| formula | space group | case | functional | result |
|---|---|---|---|---|
| tetragonal MoCuAl4 | P4/mmm, tetragonal | point defect Fe_Cu, 1 of 4 replaced | WC | density of states within about 0.4 eV of the Fermi level 0.613 states/eV per atom; spin polarisation near the Fermi level -13.01 %; net spin moment of the cell 1.753 μB; largest spin moment on one atom 1.418 μB |
| trigonal Y3Ir2NiAl3 | P31m, trigonal | neutral point defect V_Y, calculated in a cell of 27 atoms | r2SCAN meta-GGA | density of states within about 0.4 eV of the Fermi level 0.569 states/eV per atom |
| trigonal Ta2TiSiC4 | P3m1, trigonal | point defect W_Ta (site 1 of 2), 1 of 8 replaced | MS1 | density of states within about 0.4 eV of the Fermi level 0.392 states/eV per atom |
| tetragonal Mg2YPt9 | P4/mmm, tetragonal | - | OFR2 | density of states within about 0.4 eV of the Fermi level 0.771 states/eV per atom |